Crystal; Space group; Method; Result
CsFeInF₆; #5; r²SCAN+U shifted to the HSE06 gap; "refractive index at 589 nm nearly normal to the ab plane 1.45; refractive index nb at 589 nm 1.46; refractive index at 589 nm in a direction 4° from the a axis 1.46"
SbAsP₂; #160; r²SCAN+rVV10; "hyperbolic bandwidth 0.00 eV; absorptive part ε2 of the interband dielectric function averaged from 800 to 2500 nm 17"
C₉H₁₁ClCuN₆; #31; r²SCAN+rVV10 shifted to the HSE06 gap; "E_onset (direct absorption, α = 1/μm) 3.86 eV; theoretical blueshift of the absorption onset from the bandgap 0.00 eV; E_onset (direct absorption, α = 10/μm) 3.86 eV; absorption coefficient at 589 nm from direct transitions 0.00 per μm; ideal solar cell efficiency for a 0.5 μm thick absorber with direct absorption only 0.1 %"
Ca₄MgRh; #15; r2SCAN; cell volume per atom 31.4 A^3/atom